- hexagonal GeSb<sub>2</sub>Te<sub>4</sub>(10-11) surface, d<sub>slab</sub> = 7.5 Å: DFT (PBE) (remark: doubtful) average DOS within approximately ±0.2 eV of the Fermi level 0.615 states/eV per atom
- AlTi(001) surface (C2/m), d<sub>slab</sub> = 8.6 Å: DFT-LDA average DOS within approximately ±0.2 eV of the Fermi level 0.945 states/eV per atom
- MgMnN2 (I-42d), (110) surface, 9.6 Å film: DFT (PBEsol) (remark: doubtful) average DOS within approximately ±0.2 eV of the Fermi level 0.659 states/eV per atom
- ordered Ta<sub>0.5</sub>Nb<sub>0.5</sub>N(10-10) surface (P-3m1), d<sub>slab</sub> = 7.5 Å: DFT (PBEsol) average DOS within approximately ±0.2 eV of the Fermi level 0.462 states/eV per atom
- TaCu (R-3m), (11-20) surface, 5.5 Å film: WC (remark: doubtful) average DOS within approximately ±0.2 eV of the Fermi level 0.890 states/eV per atom
- NbVN<sub>2</sub>(110) surface (Cmc2<sub>1</sub>), d<sub>slab</sub> = 11.8 Å: DFT-LDA average DOS within approximately ±0.2 eV of the Fermi level 0.521 states/eV per atom
- TaZrC<sub>2</sub> (R-3m): DFT (PBEsol) average DOS within approximately ±0.2 eV of the Fermi level 0.286 states/eV per atom, Fermi velocity averaged over the Fermi surface 7.217 10⁵ m/s
- orthorhombic As, sheet, N = 5 layers: PBE+D3(BJ) average DOS within approximately ±0.2 eV of the Fermi level 0.075 states/eV per atom